Within HSE06, rhombohedral Cd3Mg2SSe4 in R3m is found to have a calculated band gap E_g of 1.99 eV. trigonal ordered Mg0.5Hg0.5S in P3m1 was studied in HSE06, where its formation energy per atom equals -0.87 eV atom⁻¹. Within r2SCAN, monoclinic ordered Ge0.8Si0.2C in Cm (+1% axial strain in the [010] direction) is found to have an elastic strain energy of 0.686 meV atom⁻¹ and a uniaxial tensile stress (negative in compression) of 2.029 GPa. Heusler FeCo2Ge in Fm-3m (under biaxial strain of -3% in the (110) plane, other dimensions fixed) was studied in PBEsol (remark: doubtful: the average over energy may be far from the value at the Fermi level itself, and can even change the other way), where its density of electronic states g(E) within roughly 0.2 eV on either side of the Fermi level equals 1.175 states/eV per atom.